Simulation summary

Task: estimate the HSE06 ΔSCF on r2SCAN geometries result for the O atom (of those within 4 Å) whose 1s level changes most at an O vacancy holding one H (charge +1) in amorphous Ga-Zn oxide (Ga:Zn = 1:2) (remark: not checked against measurements; a learned potential made the glass; some sites include a lasting rearrangement of the glass).
Answer: 1σ spread of the O 1s core-level binding-energy shift over 21 sites 0.36 eV

Q: What does HSE06 ΔSCF on r2SCAN geometries give for the O atom (of those within 4 Å) whose 1s level changes most at interstitial H (charge -1) in amorphous In-Ga-Zn-O (In:Ga:Zn = 2:3:1) (remark: not checked against measurements; a learned potential made the glass; some sites aren't minima in HSE06; some sites include a lasting rearrangement of the glass; most sites probably have a lower form)?
A: The 1σ spread of the O 1s core-level binding-energy shift over 32 sites is 0.42 eV.

Task: estimate the LAK ΔSCF on r2SCAN geometries result for a hydroxyl's O at interstitial H (charge -1; with two electrons trapped on metals) in a-In-Zn-O (cation ratio In:Zn = 5:1) (remark: a learned potential made the glass; most sites may ionize in a larger cell; some sites aren't minima in HSE06; most sites include a lasting rearrangement of the glass; most sites are probably less stable than at charge +1).
Answer: 1σ spread of the O 1s core-level binding-energy shift over 29 sites 0.46 eV

Task: estimate the HSE06 ΔSCF on r2SCAN geometries result for a hydroxyl's O at interstitial H (charge +1) in amorphous In-Ga-Zn oxide (In:Ga:Zn = 2:1:1) (remark: a learned potential made the glass; some sites aren't minima in HSE06; some sites include a lasting rearrangement of the glass).
Answer: 1σ spread of the O 1s core-level binding-energy shift over 33 sites 0.38 eV

Q: What does HSE06 ΔSCF on r2SCAN geometries give for the O atom (of those within 4 Å) whose 1s level changes most at an O vacancy holding one H (charge -1; with two electrons trapped on metals) in a-In-Zn-O (cation ratio In:Zn = 1:3) (remark: not checked against measurements; a learned potential made the glass; most sites may ionize in a larger cell; some sites aren't minima in HSE06; some sites include a lasting rearrangement of the glass; most sites are probably less stable than at charge +1)?
A: The 1σ spread of the O 1s core-level binding-energy shift over 27 sites is 0.59 eV.

Task: estimate the r2SCAN ΔSCF result for a hydroxyl's O at an O vacancy holding two H (charge +2) in a-In-Zn-O (cation ratio In:Zn = 1:5) (remark: a learned potential made the glass; some sites include a lasting rearrangement of the glass).
Answer: 1σ spread of the O 1s core-level binding-energy shift over 6 sites 0.49 eV